r2SCAN meta-GGA predicts that a neutral S vacancy defect (Va(S)) in pentavanadium octasulfide (space group #12) (site 4i at 0.01 0 0.32, S-rich) has a unrelaxed formation energy of 3.00 eV and a change of net moment of 0.0 μB.